Ag2CdO4 (C2/c, monoclinic), Hg_Cd defect, sublattice concentration 1/4 by GW (G0W0 from PBEsol) => calculated widest gap in the density of states around EF 1.648 eV, calculated gap between the highest occupied and lowest unoccupied levels 1.648 eV
Na2NiGaF7 (Imma), Pb substituting for Na (site 1 of 2), 1 in 8 by HSE06 (remark: not the ground state) => calculated widest gap in the density of states around EF 4.783 eV, calculated gap between the highest occupied and lowest unoccupied levels 0.069 eV, total spin moment per cell 7 μ_B, maximum atom-resolved spin moment 1.656 μ_B
GdTaO4 (P2/c), Hf substituting for Ta, 25% Hf by PBE0 => calculated widest gap in the density of states around EF 4.766 eV, total spin moment per cell 27 μ_B, maximum atom-resolved spin moment 6.946 μ_B
orthorhombic CaTiO3 (Pnma), Sc substituting for Ca, 1 in 8 by HSE06 => calculated widest gap in the density of states around EF 3.943 eV, calculated gap between the highest occupied and lowest unoccupied levels 0.000 eV; vs experiment: undoped CaTiO3 (perovskite, Pnma): band gap 3.5 eV (approximate)